trigonal Lu2ScIn9 [P-3m1] by DFT (PBE) -> near-Fermi-level density of states (DOS, window half-width ≈ 0.4 eV) 0.438 states/eV per atom
orthorhombic WMo2VO8 [Pmm2] by DFT (PBE) (remark: doubtful) -> near-Fermi-level density of states (DOS, window half-width ≈ 0.4 eV) 0.170 states/eV per atom
L12 ZnPt3, constrained to the NiPt3 lattice by DFT (r2SCAN) -> near-Fermi-level density of states (DOS, window half-width ≈ 0.4 eV) 0.728 states/eV per atom
orthorhombic FeSn2 [Fmmm], ε_[001] = +2%, uniaxial by WC -> near-Fermi-level density of states (DOS, window half-width ≈ 0.4 eV) 0.522 states/eV per atom, maximum atom-resolved spin moment 1.712 μB; vs expt.: unstrained FeSn2 (tetragonal, I4/mcm): ordered moment 1.6 μB (for Fe, neutron diffraction)
MoGe2 [Pnma] by DFT-LDA -> near-Fermi-level density of states (DOS, window half-width ≈ 0.4 eV) 0.159 states/eV per atom
orthorhombic Ti3VSi8 [Amm2], biaxial ε∥ = -1.6%, (001) plane by RPBE -> near-Fermi-level density of states (DOS, window half-width ≈ 0.4 eV) 0.372 states/eV per atom
monoclinic Si2CGe [Cm], under biaxial strain of +2.4% in the (010) plane, other dimensions fixed by DFT (PBEsol) -> near-Fermi-level density of states (DOS, window half-width ≈ 0.4 eV) 0.209 states/eV per atom, half-trace of the in-plane stress tensor (compression negative) 6.354 GPa
HfW3Mo2N6 [P-3m1], at 16 GPa by RPBE -> near-Fermi-level density of states (DOS, window half-width ≈ 0.4 eV) 0.390 states/eV per atom
cubic RbAgF3 [Pm-3m], optimized from Pm-3m input geometry by DFT (r2SCAN) -> near-Fermi-level density of states (DOS, window half-width ≈ 0.4 eV) 0.279 states/eV per atom, modulus of rigidity (Hill average) 21.59 GPa, modulus of elasticity (Hill average) 58.64 GPa, elastic constant C11 109.9 GPa, elastic constant C12 48.24 GPa, elastic constant C44 16.97 GPa
monoclinic Fe9NiPtPd [Pm] by LDA (VWN) -> near-Fermi-level density of states (DOS, window half-width ≈ 0.4 eV) 1.127 states/eV per atom, spin polarization around the Fermi energy -38.05 %, maximum atom-resolved spin moment 2.664 μB
Co3Ni3Sn4S4 [Cm], +1.6% biaxial strain in the (001) plane, other dimensions held by DFT (r2SCAN) -> near-Fermi-level density of states (DOS, window half-width ≈ 0.4 eV) 0.599 states/eV per atom
monoclinic Mg3Cu5O8 [Pm] by DFT (PBE) -> near-Fermi-level density of states (DOS, window half-width ≈ 0.4 eV) 0.718 states/eV per atom, spin polarization around the Fermi energy -15.14 %, maximum atom-resolved spin moment 0.387 μB